HfPt7 (space group I4/mmm)
functional: r²SCAN
formation energy: -0.6 eV per atom

SrVRh2 (space group P4/mmm)
functional: r²SCAN
formation energy: -0.2 eV per atom

SrAcAgTe3 (space group No. 11)
functional: r2SCAN+rVV10
formation energy: -1.5 eV per atom

SrCaLa2Te4 (space group P2/m)
functional: r2SCAN+rVV10
formation energy: -1.9 eV per atom

C4H6N10 (space group No. 14)
functional: r2SCAN+rVV10
formation energy: 0.0 eV per atom

MoAlGe (space group No. 153)
functional: r²SCAN
formation energy: -0.3 eV per atom

SmCoSb2 (space group No. 129)
functional: r²SCAN
formation energy: -0.7 eV per atom

In3Ga8Sn (space group No. 160)
functional: r²SCAN
formation energy: 0.2 eV per atom

BaRh2Si9 (space group C2/c)
functional: r²SCAN
formation energy: -0.4 eV per atom

Na3Al2(PO4)2F3 (space group No. 36)
functional: r²SCAN
formation energy: -2.9 eV per atom

Sr8IrAg2 (space group No. 12)
functional: r2SCAN+rVV10
formation energy: -0.1 eV per atom

Sr2ScAg3Sn4 (space group No. 115)
functional: r²SCAN
formation energy: -0.5 eV per atom

C14H34N4O4 (space group No. 2)
functional: r2SCAN+rVV10
formation energy: -0.4 eV per atom

Sc3Ga4Ge2 (space group No. 189)
functional: r²SCAN
formation energy: -0.6 eV per atom

Na3Pd5F12 (space group No. 12)
functional: r²SCAN
formation energy: -1.8 eV per atom

SrCaMg2Sn2 (space group No. 164)
functional: r²SCAN
formation energy: -0.6 eV per atom

Ba2TeS (space group No. 123)
functional: r2SCAN+rVV10
formation energy: -2.2 eV per atom

TiPd12In3 (space group No. 123)
functional: r²SCAN
formation energy: -0.5 eV per atom

PdAu6Zn2 (space group No. 12)
functional: r²SCAN
formation energy: -0.1 eV per atom

YSc(AsO4)2 (space group No. 119)
functional: r²SCAN
formation energy: -2.5 eV per atom

CaCd2NpO6 (space group No. 146)
functional: r²SCAN
formation energy: -2.4 eV per atom

MgRhP (space group Pnma)
functional: r²SCAN
formation energy: -0.8 eV per atom

Y2OTe2 (space group No. 12)
functional: r2SCAN+rVV10
formation energy: -2.4 eV per atom

LiTl2USe4 (space group No. 10)
functional: r2SCAN+rVV10
formation energy: -1.0 eV per atom